Simulation summary

DFT-PBE predicts that ZrSn2GeSi2N8 (No. 6) (remark: doubtful) has a hole mass (harmonic mean over directions) of 7.672 m_e.

optB88-vdW predicts that a (001) film of AlAs (about 8 Å thick, with Ga for the outermost Al) has a density of states within about 0.2 eV of the Fermi level of 0.459 states/eV per atom.

PET-OMat-S+D3(BJ) (machine-learned potential) predicts that a neutral Ga vacancy (site 4 of 7) in InGa7Se8 (P3m1) (48-atom cell, from the pure elements) has a defect formation energy of 2.53 eV.

DFT (LDA) predicts that the neutral V_Ge defect (site 4 of 5) in Ge5Si7 (No. 156) (36-atom supercell, Si-rich conditions) (remark: doubtful: it includes the strain energy of another functional's geometry) has a defect formation energy of 3.38 eV.

DFT (r2SCAN) gives a (11-20)-oriented surface of ordered Sn0.5Ge0.5 (No. 166) (film thickness: 4.3 Å, termination: H) a calculated band gap of 1.76 eV.

PET-OMat-S (machine-learned potential) predicts that Fe3CoB2 (Fmm2) has a volume of 8.9 Å³ per atom.

Measurements on undoped SiO2 (phase not stated) find a band gap of 9.0 eV (300 K). HSE06@PBE gives the neutral V_Si defect in SiO2 (silica) (No. 82) (periodic cell with 36 atoms) a calculated widest gap near the Fermi level of 6.130 eV and a calculated gap between filled and empty levels of 6.130 eV.

PET-OMAD-S (machine-learned potential) predicts that the Ga_Si defect (site 1 of 4) in HfSiC2 (No. 8) (substituted fraction x = 1/12) has a substitution energy of 1.44 eV.